DFT results

CdMgSe<sub>2</sub> (R3m), native Se interstitial (Se<sub>i</sub>), in the growth that favours it most
functional: r²SCAN+rVV10 with HSE06 band edges
formation energy (charge +2, Fermi level at VBM): 1.17 eV
formation energy (charge +1, Fermi level at VBM): 1.27 eV
formation energy (charge 0, Fermi level at VBM): 1.46 eV
formation energy (charge -1, Fermi level at VBM): 4.51 eV
formation energy (charge -2, Fermi level at VBM): 6.53 eV